{"compound": "amorphous Ga-Zn-O with Ga:Zn = 1:2", "system": "O atom (bonded to 1 Ga and 2 Zn; to 2 Ga and 1 Zn without the defect; 3.71 Å from the defect) at interstitial H (charge -1; as a hydroxyl; nearest metals Zn at 2.3 Å, Zn at 2.4 Å, Zn at 2.4 Å, Zn at 2.7 Å and Ga at 2.9 Å)", "method": "DFT (r2SCAN)", "remark": "not checked against measurements; a learned potential made the glass; it may ionize in a larger cell; metals trap two of the electrons, and in HSE06 such forms are almost never as stable as charge +1; includes a lasting rearrangement of the glass; without the cell's charged background, about 0.2 eV higher per unit of positive charge; with the core hole its sign may differ", "initial-state O 1s core-level binding energy shift relative to the O average in the defect-free film [eV]": -0.57, "initial-state chemical shift of the O 1s XPS binding energy from the same atom's defect-free value [eV]": -0.82}
{"compound": "amorphous In-Ga-O with In:Ga = 1:5", "system": "O atom (bonded to 1 In and 2 Ga; 2.19 Å from the defect) at interstitial H (charge +1; as a hydroxyl; nearest metals Ga at 2.5 Å, In at 2.6 Å, Ga at 2.6 Å, In at 2.6 Å and Ga at 2.7 Å)", "method": "DFT (r2SCAN)", "remark": "not checked against measurements; a learned potential made the glass; without the cell's charged background, about 0.2 eV higher per unit of positive charge; with the core hole its sign may differ", "initial-state O 1s core-level binding energy shift relative to the O average in the defect-free film [eV]": 0.34, "initial-state chemical shift of the O 1s XPS binding energy from the same atom's defect-free value [eV]": 0.19}
{"compound": "low-density amorphous InGaZnO₄ (5.24 g/cm³)", "system": "O atom (bonded to 3 In and 1 Zn; to 2 In and 2 Zn without the defect; 3.03 Å from the defect) at an O vacancy with one H 4.2 Å away (charge -1; as H on metal; the missing O was bonded to 2 In and 1 Zn; the metals nearest to the vacant site are In at 1.6 Å, In at 1.8 Å, Zn at 2.2 Å, Zn at 2.6 Å and In at 3.4 Å)", "method": "DFT (r2SCAN)", "remark": "not checked against measurements; a learned potential made the glass; metals trap two of the electrons, and in HSE06 such forms are almost never as stable as charge +1; without the cell's charged background, about 0.2 eV higher per unit of positive charge; with the core hole its sign may differ", "initial-state O 1s core-level binding energy shift relative to the O average in the defect-free film [eV]": 0.17, "initial-state chemical shift of the O 1s XPS binding energy from the same atom's defect-free value [eV]": 0.46}
{"compound": "amorphous In-Zn oxide (In:Zn = 1:5)", "system": "O atom (bonded to 4 Zn; 3.71 Å from the defect) at interstitial H (charge -1; as a hydroxyl; nearest metals Zn at 2.3 Å, Zn at 2.3 Å, Zn at 2.5 Å, Zn at 2.5 Å and In at 2.6 Å)", "method": "DFT (r2SCAN)", "remark": "not checked against measurements; a learned potential made the glass; it may ionize in a larger cell; metals trap two of the electrons, and in HSE06 such forms are almost never as stable as charge +1; without the cell's charged background, about 0.2 eV higher per unit of positive charge; with the core hole its sign may differ", "initial-state O 1s core-level binding energy shift relative to the O average in the defect-free film [eV]": 0.66, "initial-state chemical shift of the O 1s XPS binding energy from the same atom's defect-free value [eV]": 0.33}
{"compound": "amorphous Ga-Zn-O with Ga:Zn = 5:1", "system": "O atom (bonded to 3 Ga; 3.45 Å from the defect) at an O vacancy holding one H (charge -1; as H on metal; the missing O was bonded to 2 Ga and 1 Zn; nearest metals Ga at 1.4 Å, Ga at 1.8 Å, Zn at 2.8 Å, Ga at 3.2 Å and Ga at 3.3 Å)", "method": "DFT (r2SCAN)", "remark": "not checked against measurements; a learned potential made the glass; metals trap two of the electrons; without the cell's charged background, about 0.2 eV higher per unit of positive charge; with the core hole its sign may differ", "initial-state O 1s core-level binding energy shift relative to the O average in the defect-free film [eV]": -0.19, "initial-state chemical shift of the O 1s XPS binding energy from the same atom's defect-free value [eV]": -0.07}
{"compound": "amorphous In-Ga-O with In:Ga = 2:1", "system": "O atom (bonded to 3 In and 1 Ga; 3.12 Å from the defect) at an O vacancy (charge 0; the missing O was bonded to 2 In and 1 Ga; nearest metals Ga at 1.6 Å, In at 2.0 Å, In at 2.6 Å, In at 3.1 Å and In at 3.4 Å)", "method": "DFT (r2SCAN)", "remark": "not checked against measurements; a learned potential made the glass; with the core hole its sign may differ", "initial-state O 1s core-level binding energy shift relative to the O average in the defect-free film [eV]": 0.18, "initial-state chemical shift of the O 1s XPS binding energy from the same atom's defect-free value [eV]": 0.17}
{"compound": "amorphous indium gallium zinc oxide with an atomic ratio of In:Ga:Zn = 1:4:1", "system": "O atom (bonded to 1 In, 1 Ga and 1 Zn; 3.13 Å from the defect) at an O vacancy holding two H (charge +2; as one H on metal and a hydroxyl; the missing O was bonded to 1 In, 1 Ga and 1 Zn; nearest metals Ga at 2.1 Å, Zn at 2.2 Å, In at 2.7 Å, Ga at 2.8 Å and Zn at 3.1 Å)", "method": "DFT (r2SCAN)", "remark": "not checked against measurements; a learned potential made the glass; without the cell's charged background, about 0.2 eV higher per unit of positive charge; with the core hole its sign may differ", "initial-state O 1s core-level binding energy shift relative to the O average in the defect-free film [eV]": -0.20, "initial-state chemical shift of the O 1s XPS binding energy from the same atom's defect-free value [eV]": 0.34}
{"compound": "amorphous In-Ga-Zn oxide (In:Ga:Zn = 5:1:6)", "system": "O atom (bonded to 1 In and 3 Zn; 3.92 Å from the defect) at an O vacancy holding two H (charge 0; as two H on metals; the missing O was bonded to 1 In and 2 Zn; nearest metals Zn at 1.9 Å, In at 2.1 Å, Zn at 2.1 Å, Zn at 2.8 Å and Zn at 3.0 Å)", "method": "DFT (r2SCAN)", "remark": "not checked against measurements; a learned potential made the glass; includes a lasting rearrangement of the glass; with the core hole its sign may differ", "initial-state O 1s core-level binding energy shift relative to the O average in the defect-free film [eV]": -0.31, "initial-state chemical shift of the O 1s XPS binding energy from the same atom's defect-free value [eV]": -0.07}
{"compound": "amorphous In-Zn-O with In:Zn = 1:2", "system": "O atom (bonded to 3 In and 1 Zn; to 3 In without the defect; 2.84 Å from the defect) at an O vacancy with one H 4.2 Å away (charge -1; as H on metal; the missing O was bonded to 2 In and 2 Zn; the metals nearest to the vacant site are In at 1.6 Å, Zn at 2.0 Å, Zn at 2.5 Å, In at 3.1 Å and Zn at 3.3 Å)", "method": "DFT (r2SCAN)", "remark": "not checked against measurements; a learned potential made the glass; it may ionize in a larger cell; metals trap two of the electrons, and in HSE06 such forms are almost never as stable as charge +1; without the cell's charged background, about 0.2 eV higher per unit of positive charge; with the core hole its sign may differ", "initial-state O 1s core-level binding energy shift relative to the O average in the defect-free film [eV]": -0.25, "initial-state chemical shift of the O 1s XPS binding energy from the same atom's defect-free value [eV]": -0.10}
{"compound": "am-Ga₂O₃", "system": "O atom (bonded to 3 Ga; 2.74 Å from the defect) at interstitial H (charge -1; as a hydroxyl; nearest metals Ga at 2.4 Å, Ga at 2.5 Å, Ga at 2.8 Å, Ga at 3.0 Å and Ga at 3.0 Å)", "method": "DFT (r2SCAN)", "remark": "not checked against measurements; a learned potential made the glass; metals trap two of the electrons; includes a lasting rearrangement of the glass; without the cell's charged background, about 0.2 eV higher per unit of positive charge; with the core hole its sign may differ", "initial-state O 1s core-level binding energy shift relative to the O average in the defect-free film [eV]": 0.06, "initial-state chemical shift of the O 1s XPS binding energy from the same atom's defect-free value [eV]": -0.45}
{"compound": "amorphous In-Ga-Zn oxide (In:Ga:Zn = 3:1:1)", "system": "O atom (bonded to 1 In and 2 Ga; 3.95 Å from the defect) at an O vacancy holding two H (charge +2; as one H on metal and a hydroxyl; the missing O was bonded to 1 In and 2 Ga; nearest metals Ga at 1.9 Å, Ga at 2.2 Å, In at 2.8 Å, In at 3.4 Å and In at 3.5 Å)", "method": "DFT (r2SCAN)", "remark": "not checked against measurements; a learned potential made the glass; without the cell's charged background, about 0.2 eV higher per unit of positive charge; with the core hole its sign may differ", "initial-state O 1s core-level binding energy shift relative to the O average in the defect-free film [eV]": -0.38, "initial-state chemical shift of the O 1s XPS binding energy from the same atom's defect-free value [eV]": 0.17}
{"compound": "amorphous In-Zn-O with In:Zn = 2:1", "system": "O vacancy holding one H (charge +1)", "method": "DFT (r2SCAN)", "remark": "not checked against measurements; a learned potential made the glass; without the cell's charged background, about 0.2 eV higher per unit of positive charge; with the core hole its sign may differ; some sites aren't minima in HSE06; some sites include a lasting rearrangement of the glass", "initial-state O 1s core-electron binding energy shift (ΔCEBE) from the same atoms in the defect-free host, averaged over O within 4 Å of the defect, mean of 24 sites sampled [eV]": 0.07, "initial-state ΔEB(O 1s) (mean for the defect's O neighbors within 4 Å, referenced to the same atoms in the defect-free cell, lowest of 24 sites) [eV]": -0.17, "defect-induced change in the average initial-state 1s binding energy of the same oxygen atoms within 4 Å of the defect (maximum across 24 sites) [eV]": 0.26}
{"compound": "amorphous In-Ga-Zn oxide (In:Ga:Zn = 1:3:6)", "system": "O atom (bonded to 1 Ga and 2 Zn; 3.12 Å from the defect) (the higher in shift of 2 such) at interstitial H (charge -1; as H on metal; nearest metals Zn at 1.7 Å, Zn at 1.7 Å, Zn at 3.1 Å, Zn at 3.1 Å and Zn at 3.3 Å)", "method": "DFT (r2SCAN)", "remark": "not checked against measurements; a learned potential made the glass; usually not the lowest form at this charge; without the cell's charged background, about 0.2 eV higher per unit of positive charge; with the core hole its sign may differ", "initial-state O 1s core-level binding energy shift relative to the O average in the defect-free film [eV]": -0.01, "initial-state chemical shift of the O 1s XPS binding energy from the same atom's defect-free value [eV]": -0.18}
{"compound": "amorphous In-Ga-O with In:Ga = 1:1", "system": "O atom (neighbours Ga at 1.88 Å (which has 4 O), Ga at 1.95 Å (5 O), In at 2.09 Å (5 O)), defect-free, quenched sample 5", "method": "DFT (r2SCAN)", "remark": "not checked against measurements; a learned potential made the glass", "initial-state O 1s core-level binding energy shift relative to the O average in the defect-free film [eV]": 0.48}
{"compound": "amorphous indium gallium zinc oxide with an atomic ratio of In:Ga:Zn = 2:1:1", "system": "O atom (bonded to 2 In, 1 Ga and 1 Zn; to 3 In without the defect; 3.93 Å from the defect) at an O vacancy (charge 0; the missing O was bonded to 3 In and 1 Zn; nearest metals In at 1.8 Å, Zn at 2.1 Å, In at 2.3 Å, In at 2.3 Å and Ga at 3.3 Å)", "method": "DFT (r2SCAN)", "remark": "not checked against measurements; a learned potential made the glass; with the core hole its sign may differ", "initial-state O 1s core-level binding energy shift relative to the O average in the defect-free film [eV]": -0.13, "initial-state chemical shift of the O 1s XPS binding energy from the same atom's defect-free value [eV]": 0.47}
{"compound": "amorphous indium gallium zinc oxide with an atomic ratio of In:Ga:Zn = 5:1:3", "system": "O atom (bonded to 3 In; to 4 In without the defect; 2.92 Å from the defect) at an O vacancy (charge +2; the missing O was bonded to 2 In and 1 Ga; nearest metals In at 1.4 Å, In at 2.5 Å, Zn at 2.9 Å, Ga at 3.0 Å and Zn at 3.3 Å)", "method": "DFT (r2SCAN)", "remark": "not checked against measurements; a learned potential made the glass; includes a lasting rearrangement of the glass; without the cell's charged background, about 0.2 eV higher per unit of positive charge; with the core hole its sign may differ", "initial-state O 1s core-level binding energy shift relative to the O average in the defect-free film [eV]": -0.69, "initial-state chemical shift of the O 1s XPS binding energy from the same atom's defect-free value [eV]": -0.20}
{"compound": "amorphous In-Ga-Zn oxide (In:Ga:Zn = 3:2:1)", "system": "O atom (bonded to 1 In, 1 Ga and 1 Zn; to 1 In, 1 Ga and 2 Zn without the defect; 3.68 Å from the defect) at interstitial H (charge +1; as a hydroxyl; nearest metals Ga at 2.5 Å, In at 2.6 Å, Ga at 2.6 Å, In at 2.7 Å and In at 2.8 Å)", "method": "DFT (r2SCAN)", "remark": "not checked against measurements; a learned potential made the glass; without the cell's charged background, about 0.2 eV higher per unit of positive charge; with the core hole its sign may differ", "initial-state O 1s core-level binding energy shift relative to the O average in the defect-free film [eV]": -0.18, "initial-state chemical shift of the O 1s XPS binding energy from the same atom's defect-free value [eV]": -0.04}
{"compound": "amorphous In-Ga-Zn oxide (In:Ga:Zn = 1:1:4)", "system": "O atom (bonded to 1 In and 2 Ga; 3.58 Å from the defect) at interstitial H (charge -1; as H on metal; nearest metals Zn at 1.8 Å, Ga at 1.8 Å, Zn at 2.2 Å, Zn at 2.5 Å and Zn at 2.7 Å)", "method": "DFT (r2SCAN)", "remark": "not checked against measurements; a learned potential made the glass; usually not the lowest form at this charge; without the cell's charged background, about 0.2 eV higher per unit of positive charge; with the core hole its sign may differ", "initial-state O 1s core-level binding energy shift relative to the O average in the defect-free film [eV]": -0.12, "initial-state chemical shift of the O 1s XPS binding energy from the same atom's defect-free value [eV]": -0.11}
{"compound": "amorphous In-Ga-Zn oxide (In:Ga:Zn = 2:1:3)", "system": "O atom (bonded to 2 In and 2 Zn; 3.09 Å from the defect) at an O vacancy holding two H (charge +2; as one H on metal and a hydroxyl; the missing O was bonded to 3 In and 1 Zn; nearest metals In at 2.1 Å, In at 2.1 Å, Zn at 2.5 Å, In at 2.6 Å and Zn at 3.2 Å)", "method": "DFT (r2SCAN)", "remark": "not checked against measurements; a learned potential made the glass; without the cell's charged background, about 0.2 eV higher per unit of positive charge; with the core hole its sign may differ", "initial-state O 1s core-level binding energy shift relative to the O average in the defect-free film [eV]": -0.30, "initial-state chemical shift of the O 1s XPS binding energy from the same atom's defect-free value [eV]": 0.06}
{"compound": "amorphous indium gallium zinc oxide with an atomic ratio of In:Ga:Zn = 1:2:1", "system": "O atom (bonded to 1 In, 1 Ga and 2 Zn; 3.92 Å from the defect) at interstitial H (charge -1; as H on metal; nearest metals Ga at 1.6 Å, Ga at 1.8 Å, Ga at 2.8 Å, In at 3.0 Å and Ga at 3.2 Å)", "method": "DFT (r2SCAN)", "remark": "not checked against measurements; a learned potential made the glass; usually not the lowest form at this charge; without the cell's charged background, about 0.2 eV higher per unit of positive charge; with the core hole its sign may differ", "initial-state O 1s core-level binding energy shift relative to the O average in the defect-free film [eV]": 0.10, "initial-state chemical shift of the O 1s XPS binding energy from the same atom's defect-free value [eV]": 0.01}
{"compound": "amorphous In-Ga-Zn oxide (In:Ga:Zn = 2:3:1)", "system": "O atom (bonded to 4 In; 3.43 Å from the defect) at interstitial H (charge -1; as a hydroxyl; nearest metals In at 2.6 Å, In at 2.7 Å, In at 2.7 Å, In at 2.8 Å and In at 2.9 Å)", "method": "DFT (r2SCAN)", "remark": "not checked against measurements; a learned potential made the glass; it may ionize in a larger cell; metals trap two of the electrons, and in HSE06 such forms are almost never as stable as charge +1; includes a lasting rearrangement of the glass; without the cell's charged background, about 0.2 eV higher per unit of positive charge; with the core hole its sign may differ", "initial-state O 1s core-level binding energy shift relative to the O average in the defect-free film [eV]": 0.26, "initial-state chemical shift of the O 1s XPS binding energy from the same atom's defect-free value [eV]": -0.11}
{"compound": "amorphous In-Ga-O with In:Ga = 1:2", "system": "O atom (neighbours Ga at 1.77 Å (which has 4 O), In at 2.13 Å (4 O), In at 2.14 Å (6 O); 2.95 Å from the defect) at an O vacancy (charge 0; the missing O was bonded to 3 Ga; nearest metals Ga at 1.5 Å, In at 2.2 Å, Ga at 2.8 Å, Ga at 2.9 Å and Ga at 3.4 Å)", "method": "DFT (r2SCAN)", "remark": "not checked against measurements; a learned potential made the glass; with the core hole its sign may differ", "initial-state O 1s core-level binding energy shift relative to the O average in the defect-free film [eV]": -0.70, "initial-state chemical shift of the O 1s XPS binding energy from the same atom's defect-free value [eV]": -0.65}
{"compound": "amorphous Ga-Zn oxide (Ga:Zn = 2:1)", "system": "O atom (bonded to 3 Ga; 3.10 Å from the defect) at interstitial H (charge -1; as a hydroxyl; nearest metals Ga at 2.4 Å, Zn at 2.5 Å, Zn at 3.1 Å, Ga at 3.1 Å and Zn at 3.2 Å)", "method": "DFT (r2SCAN)", "remark": "not checked against measurements; a learned potential made the glass; it may ionize in a larger cell; metals trap two of the electrons; without the cell's charged background, about 0.2 eV higher per unit of positive charge; with the core hole its sign may differ", "initial-state O 1s core-level binding energy shift relative to the O average in the defect-free film [eV]": 0.68, "initial-state chemical shift of the O 1s XPS binding energy from the same atom's defect-free value [eV]": 0.23}
{"compound": "amorphous Ga-Zn oxide (Ga:Zn = 1:1)", "system": "O atom (bonded to 2 Ga and 1 Zn; 2.98 Å from the defect) at an O vacancy holding two H (charge +2; as one H on metal and a hydroxyl; the missing O was bonded to 1 Ga and 2 Zn; nearest metals Ga at 1.7 Å, Zn at 2.1 Å, Zn at 2.1 Å, Zn at 2.9 Å and Zn at 3.8 Å)", "method": "DFT (r2SCAN)", "remark": "not checked against measurements; a learned potential made the glass; without the cell's charged background, about 0.2 eV higher per unit of positive charge; with the core hole its sign may differ", "initial-state O 1s core-level binding energy shift relative to the O average in the defect-free film [eV]": 0.19, "initial-state chemical shift of the O 1s XPS binding energy from the same atom's defect-free value [eV]": 0.23}